Simulation summary

Formula & System & Functional & Remark & Result \\
\hline
interstitial O near the interface of amorphous HfO2 on amorphous Al2O3 & 1.5 Å into the amorphous Al2O3 from interface 1, bonded to 2 O at charge +2, bonded to 2 Al + 1 Hf at charge -2 & r2SCAN & one site in one model; a metastable level in HSE06; the glass itself may hold the carrier; not converged with the cell's size; the same calculation in HSE06 missed its lab check & (-1/-2) charge transition level above the VBM of amorphous HfO$_2$ 0.61 eV \\
defect complex of an oxygen vacancy and an added hydrogen atom near the a-HfO$_2$/a-SiO$_2$ heterointerface & at a depth of 2.0 Å in amorphous HfO$_2$ from interface 1 & HSE06 & one site in one model; a metastable level; the glass itself may hold the carrier; this method missed its lab check & (+1/0) charge transition level above the VBM of amorphous HfO$_2$ 5.15 eV \\
N replacing O near the interface of an amorphous HfO$_2$ layer on amorphous InGa$_3$Zn$_2$O$_8$ & within a-HfO$_2$, 5.5 Å beyond interface 1, first shell of 4 Hf & HSE06 & one site in one model; includes a wider rearrangement of the stack; not converged with the cell's size; this method missed its lab check & (+4/+2) charge transition level above the VBM of amorphous HfO$_2$ 1.88 eV; (+4/+2) charge transition level below the CBM of amorphous HfO$_2$ 3.67 eV \\